crystal  space group  case  theory  remark  result
isolated neutral O–K diatomic system  -  lowest electronic state found, spin-unrestricted  scalar-relativistic r²SCAN  -  N↑ − N↓ at 0.1 Å separation 3; N↑ − N↓ at 0.125 Å separation 3; N↑ − N↓ at 0.15 Å separation 3; N↑ − N↓ at 0.2 Å separation 3; N↑ − N↓ at 0.25 Å separation 3; N↑ − N↓ at 0.3 Å separation 3
SiO2 (amorphous, surface OH: 4.1 nm⁻²)  -  loss peak (mostly the antisymmetric Si-O stretch of O bonded to two Si) in the infrared difference spectrum (after less before, reacting groups only, field normal to the surface, 20 cm-1 line width) of the step O-SiHCl2* + H2O → O-SiHCl(OH)* + HCl (earlier: SiHCl3 binds at O-H and loses Cl as HCl), 1.5 nm² cell  r²SCAN+rVV10  not checked against measurements; one small patch, and a learned potential made the glass; the product may have lower forms  decrease in IR intensity per cell (single-line equivalent, matched by peak height) 260 km/mol
α-quartz GeO2  P3121  vacancy of O next to a vacancy of O, charge -1, spin 1/2, about C2 symmetry, nucleus: O with 2 Ge at 1.72 to 1.82 Å, 3.78 Å from the atom with the most spin, mean of 2 alike  HSE06  -  p-orbital spin population in the atom's PAW sphere 0.018 electrons
IrF6 + CH3CH(CH3)OH → Ir(CH3CH(CH3)O)F5 + HF (protonolysis, gas phase)  -  -  PW6B95-D3(BJ)//ωB97X-D3(BJ)  the same calculation in ωB97M-V missed its lab check on activation energies; strong spin-orbit coupling is left out  transition-state enthalpy relative to the free reactants at 298 K for the quartet pathway 81.0 kJ mol⁻¹
amorphous InGaZnO4 of low density (5.24 g/cm³)  -  interstitial H (charge 0; as H on metal; nearest metals Zn at 1.7 Å, In at 2.2 Å, Zn at 2.5 Å, Ga at 2.8 Å and In at 3.1 Å)  r²SCAN  not checked against measurements; a learned potential made the glass; the structure isn't a minimum in HSE06; this form is never the stable one in HSE06  standard deviation of the full EPR spectrum due to In, Ga and H hyperfine splittings 17.7 mT; rms EPR linewidth ΔB_rms (whole pattern, In, Ga and H hyperfine structure, top-contributing nucleus left out) 12.3 mT; spin participation ratio (as a fraction of a cell of about 170 atoms) 0.048
amorphous HfO2 with 6.7 F per nm²  -  reaction F* + aniline → NHPh* + HF, 1.19 nm² cell  rev-vdW-DF2//r²SCAN+rVV10  not checked against measurements; one patch of a glass that a learned potential made; the slab has a lower form  reaction energy from the separated reactants to the adsorbed products 0.11 eV; E(separated products) − E(separated reactants) 1.16 eV; reaction energy for desorption of the gaseous product 1.05 eV
bare W(110)  -  Si atom (in C5H16NSi2; bonded to N and 3 C) of reacted SiMe3(NHSiMe3) (split into C5H16NSi2 (on W) and CH3 (on W)), coverage 0.88 per nm²  r²SCAN ΔSCF on r²SCAN+rVV10 geometries  its lab check passed, but had no case like this; other products may be lower  silicon 2p3/2 electron binding energy below the Fermi level after calibration against a single experimental peak 101.05 eV
vacancy-compensated Cr-doped Pca2₁ ZrO2, Cr on 12.5% of cation sites and vacancies on 3.12% of O sites  -  stress-free, one quasi-random Zr28Cr4O62 cell, uniform polarization reversal with oxygen crossing the cation planes, through Pbcm  r²SCAN  not checked against measurements; includes an atom's hop to another site  polarization switching barrier 152.1 meV per formula unit; ΔE between final and initial polarization states, E_final − E_initial, with dopants kept on their original sites 21.8 meV per formula unit; ferroelectric polarization Ps along c, half of the total reversal 2P_s 75.9 μC cm⁻²
amorphous AlOF  -  reaction Al* + 3 F* + 3 HNMe2(g) → Al vacancy + Al(NMe2)3(g) + 3 HF(g) at a top Al atom (originally bonded to 4 F and 2 O), in a rebuilt form of the surface, 1.39 nm² cell  rev-vdW-DF2//r²SCAN+rVV10  r2SCAN+rVV10 missed its lab check on which materials etch; one site of one small amorphous model  overall ΔE per removed atom 7.69 eV
Cu2O(100) slab with 5.6 bridge-bonded OH per nm² (native Cu oxide model)  -  reaction Ru(EtCp)(NC4H4) → Ru(NC4H4)* + EtCp* (Ru(EtCp)(NC4H4) = (ethylcyclopentadienyl)(pyrrolyl)ruthenium), 1.43 nm² cell  r²SCAN+rVV10  -  lower bound on the imaginary frequency along the reaction coordinate at the transition state 101 1/cm
short-circuited Mo(110)/Hf0.5Zr0.5O2(001)/Mo(110) capacitor with a polar Pca2_1 film  -  8 cation planes thick, ordered alloy, bcc Mo strained to fit the film, abrupt single-domain model, polarization counted from cubic fluorite, with W in place of all the outermost cations and 1 O added for each outermost cation at its top interface, polarized toward the top interface, planes counted from the interface that the polarization points away from  r²SCAN+rVV10  not checked against measurements  out-of-plane polar cation–anion displacement δz in cation plane 8 0.37 Å
rutile (TiO2)  -  Pd substitutional on Ti (PdTi)  r²SCAN with HSE06 band edges  a charge may not be stable  ZPL energy for hole capture by the -1 charge state 2.01 eV; E_rel (h⁺ capture at q = -1) 0.77 eV; average vibrational quantum for hole capture by a center of charge -1 80 meV; lower bound on the Huang–Rhys factor S for hole capture in charge state -1 9.6; classical hole capture barrier from the configuration coordinate diagram (initial charge -1) 0.50 eV; emission bandwidth at 300 K for hole capture by a center of charge -1 0.61 eV